DFT results

compound; symmetry; system; method; remark; result
gallium mononitride (GaN); -; Al_Ga-Be_Ga associate, charge 0, Cs symmetry, local vibrational mode: the 2nd highest of 8; r2SCAN meta-GGA; may lie within the host's longitudinal optical band; "kinetic energy distribution (KED) fraction for the Be atom in the defect 0.40; mode kinetic energy fraction on N at 1.73 Å from the defect's Be 0.11; proportion of the vibrational mode's kinetic energy carried by an N neighbour 1.72 Å away from the Be of the defect (greater share of 2 such neighbours) 0.08; kinetic energy distribution (KED) fraction for the more weakly contributing of 2 N atoms located 1.72 Å from the defect Be 0.08; polar angle θ of the displacement relative to c (defect Be) 90 °"
cubic yttrium sesquioxide; -; Hf_Y-H_i associate, charge 0, C1 symmetry, local vibrational mode: the highest of 3; r2SCAN meta-GGA; -; "kinetic energy distribution (KED) fraction for the H atom in the defect 0.98; tilt of the defect H atom's oscillation direction away from ⟨110⟩ 8 °"
elemental silicon (Si); -; B_Si-Cr_i associate, charge 0, C3v symmetry, local vibrational mode: the only one found about its light atoms; r2SCAN meta-GGA; further local modes may be missing; "kinetic energy distribution (KED) fraction for the B atom in the defect 0.87; mode KE fraction on one Si (2.07 Å from defect B) 0.10; tilt of the defect B atom's oscillation direction away from ⟨111⟩ 1 °"
diamond-cubic Ge; Fd-3m; C on Ge's site next to N on Ge's site, at the measured lattice, charge 0, C3v symmetry, local vibrational mode: the 3rd highest of 3; r2SCAN meta-GGA; the cell may be too small; "kinetic energy distribution (KED) fraction for the C atom in the defect 0.79; fraction of the mode's kinetic energy on a Ge atom 2.00 Å from the defect's C atom (largest fraction among 3 such atoms) 0.04; 2nd largest fractional contribution to the mode kinetic energy among the 3 Ge neighbours 2.00 Å away from the C of the defect 0.04; fraction of the mode's kinetic energy on a Ge atom 2.00 Å from the defect's C atom (3rd largest fraction among 3 such atoms) 0.04; kinetic energy distribution (KED) fraction for the N atom in the defect 0.02; tilt of the defect C atom's oscillation direction away from ⟨111⟩ 0 °"
zinc blende boron monoarsenide; -; As_B-C_As associate, charge -1, C3v symmetry, local vibrational mode: the 2nd highest of 4, mostly of atoms other than the defect's C, 2-fold degenerate, in a phonon gap; r2SCAN meta-GGA; "the cell may be too small; may depend on the cell's size and k-points"; "fraction of the mode's kinetic energy on a B atom 1.64 Å from the defect's C atom (largest fraction among 3 such atoms) 0.20; 2nd largest fractional contribution to the mode kinetic energy among the 3 B neighbours 1.64 Å away from the C of the defect 0.18; fraction of the mode's kinetic energy on a B atom 1.64 Å from the defect's C atom (3rd largest fraction among 3 such atoms) 0.14; modal KE fraction (nearby B, maximum of 4 values) 0.06; mode kinetic energy fraction on the 2nd-largest contributor of 4 nearby B atoms 0.06; squared amplitude of the normalized mass-weighted eigenvector on a nearby B atom (3rd largest value among 4 such atoms) 0.05"
indium monophosphide (InP); -; Cd_In-P_In associate, charge -1, C1 symmetry, local vibrational mode: the 8th highest of 10, mostly of atoms other than the defect's P, in a phonon gap; r2SCAN meta-GGA; -; "E_kin(atom)/E_kin(mode) for one P at 2.23 Å from the defect P 0.67; E_kin(atom)/E_kin(mode) for one P at 2.26 Å from the defect P 0.09; E_kin(atom)/E_kin(mode) for one P at 2.28 Å from the defect P 0.06; mode KE fraction on one nearby Cd 0.02"
baddeleyite-type hafnium(IV) oxide; -; Si_Hf-W_Hf associate, charge +1, C1 symmetry, local vibrational mode: the 2nd highest of 2, mainly a stretch of O-Si; r2SCAN meta-GGA; -; "mode kinetic energy fraction on O at 1.66 Å from the defect's Si 0.59; kinetic energy distribution (KED) fraction for the Si atom in the defect 0.24; mode kinetic energy fraction on O at 1.71 Å from the defect's Si 0.05"
3C-carborundum; F-43m, cubic; B_Si-C_Si associate, 3C polytype, charge +1, Cs symmetry, local vibrational mode: the 4th highest of 6, mostly of atoms other than the defect's C and B, in a phonon gap; r2SCAN meta-GGA; the structure may be metastable in r2SCAN; "E_kin(atom)/E_kin(mode) for one C at 1.50 Å from the defect C 0.20; fractional contribution to the mode's kinetic energy from one C neighbor 1.63 Å from the defect C (top contributor of 2 such neighbors) 0.16; mode KE fraction on one nearby C 0.13; E_kin(atom)/E_kin(mode) for C at 1.63 Å from the defect C (smaller ratio of 2 such atoms) 0.10; mode KE fraction on one C (1.64 Å from defect B) 0.03"
h-boron nitride; P6_3/mmc, hexagonal; C_B-C_N associate, at the measured lattice, charge 0, C2v symmetry, local vibrational mode: the only one, shared by the defect's C and C; r2SCAN meta-GGA; may lie within the host's longitudinal optical band; "fractional contribution of one of the defect's two carbon atoms to the kinetic energy of the mode 0.38; proportion of the vibrational mode's kinetic energy carried by the other atom of the defect's C pair 0.33; mode kinetic energy fraction on N at 1.41 Å from the defect's C 0.02; angle of the mode eigenvector to the crystallographic c axis at one of the defect's two carbon atoms 90 °"
cubic Sc2O3; Ia-3; Mg on Sc's site next to interstitial H, charge 0, C1 symmetry, local vibrational mode: the 2nd highest of 3, a bend or wag of H across its bond to O; r2SCAN meta-GGA; -; "kinetic energy distribution (KED) fraction for the H atom in the defect 0.96; tilt of the defect H atom's oscillation direction away from ⟨100⟩ 18 °"
bixbyite diindium trioxide; -; Si_In-O_i associate, charge +2, C1 symmetry, local vibrational mode: the 4th highest of 5, mostly of atoms other than the defect's O and Si; r2SCAN meta-GGA; may lie within the host's longitudinal optical band; "mode kinetic energy fraction on O at 1.93 Å from the defect's Si 0.04; mode kinetic energy fraction on O at 1.74 Å from the defect's Si 0.02"
aluminium nitride (AlN); -; N_i-N_i associate, charge -2, Cs symmetry, local vibrational mode: the 2nd highest of 2, an asymmetric N-N-Al stretch; r2SCAN meta-GGA; -; "kinetic-energy share of the mode on the defect's N lying farther from its nearest N neighbour 0.49; mode kinetic energy fraction on N at 1.54 Å from the defect's N 0.39; mode kinetic energy fraction on Al at 1.77 Å from the defect's N 0.06; angle of the motion from the c axis (for the defect's N with the longer distance to its nearest N) 68 degrees"